DFT results

EAM (force field) gives PdAu4Ag [F-43m] a Hill shear modulus of 31.94 GPa, a Young's modulus (Voigt–Reuss–Hill average) of 89.01 GPa, a c11 of 168.8 GPa, a c12 of 124.3 GPa, a c44 of 40.66 GPa and a VRH Poisson's ratio of 0.393.